Simulation summary

dissociation of adsorbed Al(N(CH3)2)(CH3) into adsorbed Al(CH3) and adsorbed N(CH3)2 on Al/Sc-terminated Al3Sc(111) / harmonic transition-state theory on optB88-vdW//rev-vdW-DF2 (remark: the same calculation in rev-vdW-DF2 missed its lab check on barriers; the saddle has no imaginary mode on a rigid slab) / log10 of the forward rate constant in s⁻¹ (200 °C): 5.9 / log10 of the forward rate constant in s⁻¹ (300 °C): 7.3 / log10 of the forward rate constant in s⁻¹ (400 °C): 8.2 / log10 of the backward rate constant in s⁻¹ (300 °C, per site at unit coverages): 10.2
amorphous Si40O40N18C10H14 cell representing SiOCN with 11 at.% H, one HCl molecule, lowest-energy interstitial site of one cell, centre 2.78 Å from the nearest pristine host atom, shortest contact with the host H···O 1.80 Å, static configuration / r2SCAN+rVV10 (remark: the glass is a bond-switching model; for the intact gas, which may also react with the glass) / Bader charge of the molecule: -0.01 e / bond length in the molecule: 1.304 Å / largest displacement of an atom of the glass: 0.37 Å / strain energy of the glass: 0.05 eV
gas-phase reaction SiCl3N(C(CH3)(NCH(CH3)2))(CH(CH3)2) → SiCl3N(C(CH3)(NCHCH3))(CH(CH3)2) + CH3 / r2SCAN-D4//PBE0-D3(BJ) (remark: not checked against measurements) / reaction enthalpy at 298 K: 276.8 kJ/mol
NbNiB in Cmcm, r2SCAN structure, axes c < a < b / LAK / ballistic conductance per area (across the (001) plane): 0.502 ×10¹⁵ S/m² / ballistic conductance per area (across the (100) plane): 0.545 ×10¹⁵ S/m² / ballistic conductance per area (across the (010) plane): 0.274 ×10¹⁵ S/m² / ballistic conductance per area (across the (110) plane): 0.537 ×10¹⁵ S/m² / ballistic conductance per area (across the (101) plane): 0.517 ×10¹⁵ S/m² / ballistic conductance per area (across the (011) plane): 0.492 ×10¹⁵ S/m²
α-cristobalite SiO2(101) with 4.9 single silanols per nm², band of the Si-O stretch of OH bonded to Si (mixed with the motion of the slab's own bonds; the higher in wavenumber of 2 such; one mode per cell) at the reacting site after the step O-H* + SiMe2(NMe2)2 → O-SiMe(NMe2)2* + CH4, 1.6 nm² cell / rev-vdW-DF2 (remark: not checked against measurements; the product may have lower forms) / infrared intensity (per cell, field normal to the surface): 45 km/mol
amorphous form of In2O3, In atom (bonded to 4 O at 2.03 to 2.14 Å), quenched structure 3, no defects / DFT-r2SCAN (remark: such values missed their lab check, which had only other elements; a learned potential made the glass) / quadrupole coupling C_Q of ¹¹⁵In: -306 MHz / field-gradient asymmetry η: 0.46
AlN (wurtzite), B content 8.33% of all cation sites, B in alternate (0001) layers only, no external stress, supercell composition Al44B4N48 / r2SCAN+rVV10 (remark: this method missed its lab check) / electromechanical coupling kt²: 6.0 %
β-ZrF4 (100) surface, ligand transfer F* + Al(CH3)3 → CH3* + AlF(CH3)2, which hands CH3 to a top Zr atom (originally bonded to 6 F), 1.54 nm^2 surface supercell / r2SCAN+rVV10 / C-Zr distance at the transition state (a bond that the reaction forms): 2.26 Å / Al-F distance at the transition state (a bond that the reaction forms): 1.76 Å / Al-C distance at the transition state (a bond that the reaction breaks): 2.70 Å / F-Zr distance at the transition state (a bond that the reaction breaks): 2.16 Å / lower bound on the transition state's imaginary frequency: 73 cm-1
gas-phase reaction GeH2F2 → GeHF2 + H / ωB97M(2)//PBE0-D3(BJ) / bond dissociation enthalpy at 298 K: 351.8 kJ/mol
aqueous reaction Si(NHSiH3)F2-NHSiH3 + HF + H3O⁺ (Si–N cleavage, silicon nitride cluster model), microsolvated by 3 additional H2O, c(preassociated etchant) = 1 mol/L, competing associative path, not the lowest path found / ωB97M-V/C-PCM//B3LYP-D4 (remark: this method missed its lab check; ωB97M-V's Si-N barriers are far below those from measured etch rates) / Gibbs energy barrier at 25 °C (largest rise from the reactants or any minimum reached first): 59.0 kJ/mol
amorphous 2:1:1 indium-gallium-zinc oxide, In atom (neighbours O at 2.09, 2.12, 2.21 and 2.23 Å; H at 1.74 Å; nearest metal Zn at 3.28 Å; 1.74 Å from the defect) at interstitial H (charge -1; as H on metal; nearest metals In at 1.7 Å, Zn at 2.3 Å, Ga at 3.0 Å, In at 3.4 Å and In at 3.4 Å) / r2SCAN ΔSCF (remark: not checked against measurements; a learned potential made the glass; usually not the lowest form at this charge; without the cell's charged background, about 0.2 eV higher per unit of positive charge) / core-level In 3d binding-energy shift (relative to its element's mean in the defect-free film): -0.51 eV
clean TiSi2(001) with the C54 structure, reaction Hf(NMe2)4 → Hf(NMe2)3* + NMe2* (Hf(NMe2)4 = tetrakis(dimethylamido)hafnium) at a full inhibitor layer of pyridine (bound by pyridine → C5H4N* + H*; 3.8 per nm²), less one molecule per cell,, simulation cell cross-section 1.57 nm² / r2SCAN+rVV10 (remark: not checked against measurements; an unconfirmed saddle; the inhibitors move aside, over an unknown barrier; the slab has a lower form) / transition-state energy (relative to the separated reactants): 1.95 eV / activation barrier (from the adsorbed state): 2.90 eV / shift of the transition-state energy by the inhibitor (inhibited less uninhibited surface, each at its best site): 4.77 eV